Simulation summary

crystal	space group	functional	bulk modulus [GPa]
Hg2Te2Y5	Cmce, orthorhombic	r2SCAN+rVV10	67
CdZnGe2As4	I-4	r2SCAN+rVV10	68
C3N6Sc2	R-3c, rhombohedral	r2SCAN+rVV10	87
Ti2Sn3Si	Pmma	r2SCAN meta-GGA	91